Calculated properties

At the PBEsol level, the (110) surface of Fe2CoPd3 in P4/mmm (5.6 Å film) shows a density of states within about 0.2 eV of the Fermi level of 1.210 states/eV per atom and a largest spin moment on one atom of 3.228 μB. At the LDA level, a sheet of Al<sub>2</sub>MgSe<sub>4</sub> in R-3m, No. 166 (2 monolayers) shows a mean electron effective mass of 0.16 electron masses.